Crystal & Symmetry & Case & Method & Calculated E$_{g}$ [eV] & measured \\
\hline
SrCaMgPAs & Cmc21 & +2.4% biaxial strain in the (100) plane & DD-PBE0 & 1.87 & - \\
ilmenite-type TiZnO$_{3}$ & R$\bar{3}$ & - & DD-RSH-CAM & 6.00 & band gap 3.06 eV \\
Al$_{3}$InPAs$_{3}$ & Pmm2 & uniaxial [001] strain of -1.6% & r2SCAN & 1.65 & - \\
CdPb$_{3}$Se$_{4}$ & I4/mmm & P = 2 GPa & M06-SX & 0.54 & - \\
Bi2Sb2S3Te3 & P2/m & - & MN15 & 1.44 & - \\
Ni$_{2}$SrBa$_{3}$P$_{2}$O$_{12}$ & P$\bar{4}$m2 & - & r2SCAN & 0.00 & - \\
Au$_{8}$W & I4/mmm & - & r2SCAN & 0.00 & - \\
Ga$_{4}$InP$_{4}$Sb & R3m & - & M06-HF & 4.99 & - \\
HgRb$_{2}$Se$_{2}$ & C2/m & - & HSE06 & 2.39 & - \\
FeBr$_{3}$ & R$\bar{3}$ & - & HSE06 & 2.44 & - \\
ZnNi$_{2}$AuSc$_{4}$ & R$\bar{3}$m & - & r2SCAN & 0.00 & - \\
Al$_{2}$NbZr$_{3}$C$_{2}$ & P3m1 & biaxially strained by +1% in the (0001) plane & BEEF-vdW & 0.00 & - \\